Calculated properties

With MACE-MPA-0 (machine-learned potential), we obtain for Sr₂Ag₂PSb (space group P-6m2) an E_form of -0.73 eV per atom.
Calculations on Zr₂Ti₂Ge₃ (space group C2/m) with SOGGA11 (remark: doubtful: it includes the strain energy of another functional's geometry) yield an E_form of -0.59 eV per atom.
With SCAN+rVV10, we obtain for CuH₄WNTe₄ (space group I-4) an E_form of -0.11 eV per atom.
Calculations on CsRbMgFeH₆ (space group P3m1) with DFT (PBEsol) yield an E_form of -0.29 eV per atom.
Calculations on LiRhS2 (space group R-3m) with RPA@r2SCAN (remark: doubtful: it includes the strain energy of another functional's geometry) yield an E_form of -0.95 eV per atom.
Calculations on CuCdAlO₃ (space group Cm) with RPA@r2SCAN yield an E_form of -1.79 eV per atom.
With DFT (PBEsol), we obtain for Zn8S6TeSe (space group Pm) an E_form of -0.72 eV per atom.
With DFT (PBEsol), we obtain for Cd₂InSn (space group P2₁/m) an E_form of 0.04 eV per atom.